* V3C, (100) film, about 8 Å thick, with Nb for the outermost V: r2SCAN meta-GGA density of states within about 0.2 eV of the Fermi level 0.641 states/eV per atom
* La3AuAl3Si2 (P-62m), (10-10) surface, 18.7 Å film: mBEEF density of states within about 0.2 eV of the Fermi level 0.451 states/eV per atom
* rock-salt PbSe, point defect Be$_{\mathrm{Pb}}$, 1 in 16: DFT (PBEsol) (remark: doubtful: a label or description may not fit the structure that was computed) mean distance from the doped site to its 6 nearest neighbours 2.789 Å
* pyrite-type PdF$_{2}$: PBEsol+DMFT largest lasting moment of a d shell in the paramagnet 1.856 μB, largest instantaneous moment of a d shell 1.895 μB
* HCoOCl (No. 186), point defect Fe$_{\mathrm{Co}}$, 25% Fe: r2SCAN meta-GGA lattice constant a 3.359 Å, lattice constant c 10.34 Å, mean distance from the doped site to its 3 nearest neighbours 2.119 Å, change in volume per atom 0.778 %
* IrScY (No. 157), point defect Zr$_{\mathrm{Y}}$, 1 in 9: r2SCAN meta-GGA lattice constant a 7.097 Å, lattice constant c 4.459 Å, mean distance from the doped site to its 15 nearest neighbours 3.279 Å, change in volume per atom -0.849 %
* LiO$_{2}$ (No. 61): HSE06 hybrid DFT (remark: doubtful: it includes the strain energy of another functional's geometry) formation energy -0.82 eV/atom
* MoScO$_{2}$ (No. 166): HISS density of states within about 0.2 eV of the Fermi level 0.409 states/eV per atom, mean Fermi velocity 5.494 10⁵ m/s
* AuCaSb(10$\bar{1}$0) surface (No. 186), 16.1 Å film: SG4 electron affinity 3.77 eV
* In$_{7}$As$_{5}$Sb$_{2}$ (No. 119), point defect Sn$_{\mathrm{In}}$ (site 4 of 4), 1 in 14: r2SCAN meta-GGA theoretical gap between filled and empty levels 0.000 eV
* MgNaRbO$_{2}$, (001)-oriented slab, about 9 Å thick (on the ordered crystal's own axes), with Cs for the outermost Rb: HSEsol+SOC ionization potential 3.93 eV
* IrRu$_{3}$Hf$_{4}$ (No. 139): DFT (PBEsol) lowest optical phonon at the zone centre (negative if imaginary) 93.19 cm⁻¹
* Au$_{3}$LaAs$_{2}$ (No. 2), point defect Zr$_{\mathrm{La}}$, 1 in 4: DFT (PBEsol) lattice constant a 4.328 Å, lattice constant b 7.618 Å, lattice constant c 8.352 Å, mean distance from the doped site to its 12 nearest neighbours 3.092 Å, change in volume per atom -2.122 %
* MoRh2Zn (P4/mmm): PBEsol+DMFT largest lasting moment of a d shell in the paramagnet 0.063 μB, largest instantaneous moment of a d shell 1.783 μB, mass enhancement of the quasiparticles 1.130
* Al$_{5}$PAsSb$_{3}$ (No. 160), point defect Si$_{\mathrm{Al}}$ (next to 3 P and 1 Sb), 1 in 20: rMS-RPBEl (remark: doubtful: it includes the strain energy of another functional's geometry) substitution energy 1.98 eV
* Ni$_{2}$PtPdCo$_{2}$Fe$_{6}$ (No. 8): PET-OMat-S (machine-learned potential) bulk modulus 152 GPa
* Mg2Cd2ZnS5 (Imm2): DFT (PBEsol) electron effective mass 0.19 m_e
* S (No. 154), point defect Cd$_{\mathrm{S}}$ (site 1 of 2), 11.1% Cd: evGW0@r2SCAN theoretical widest gap near the Fermi level 2.087 eV, theoretical gap between filled and empty levels 2.087 eV [expt.: undoped S (Fddd): band gap = 2.65 eV (direct)]
* Cu$_{5}$Ta(1 1 0) surface (No. 123), 5.7 Å film: r2SCAN+D3(BJ)-ATM+SOC (remark: doubtful: it includes the strain energy of another functional's geometry) surface energy 2.22 J/m2
* Ag$_{2}$MgSiSSe$_{3}$(0 1 0) surface (No. 8), 8.1 Å film: r2SCAN+SOC (remark: doubtful: it includes the strain energy of another functional's geometry) surface energy 0.46 J/m2
* In5As2Sb3 (Cm), neutral O interstitial, 30-atom cell: BEEF-vdW theoretical gap between filled and empty levels 0.000 eV
* RbLiSnBrCl5 (P1): r2SCAN meta-GGA electron effective mass 1.05 m_e
* SrZn2Al5 (Immm), (010) surface, 11.0 Å film: r2SCAN+SOC (remark: doubtful) density of states within about 0.2 eV of the Fermi level 0.291 states/eV per atom
* RhMnHf$_{2}$(1 1 0) surface (No. 225), 6.7 Å film: HSE06 hybrid DFT (remark: doubtful: it includes the strain energy of another functional's geometry) surface energy 1.64 J/m2